third transition state in the aqueous oxidation of the In-P bond of In(OH)2(H2O)-PH2 (a cluster model of InP) by HO2⁻, 3 further explicit waters, etchant at 1 mol/L, multistep oxidation; at this point: In-P breaks and H transfer by B3LYP-D4/C-PCM => interatomic distance r(In-P) for the bond to the departing group 2.813 Å, modulus of the imaginary frequency ω_i 577 cm⁻¹